First-principles data

According to GGA-PBEsol, AlBN₂ (Pmc2₁, orthorhombic) ((001) biaxial strain, ε∥ = +1%, ε⊥ = 0) has a theoretical smallest direct gap of 4.408 eV. According to Tersoff (force field), Ge3Si (Pmma) (-3% biaxial strain in the (010) plane) has an energy relative to the unstrained cell of 24.21 meV/atom and a mean in-plane stress, positive in tension of -6.157 GPa. According to AM05, SnInSb (P3m1, trigonal) has a volume of 28.8 Å³ per atom. According to TM, Sn₂Pt₃Sr (P6/mmm, hexagonal) has an energy of formation of -0.65 eV per atom.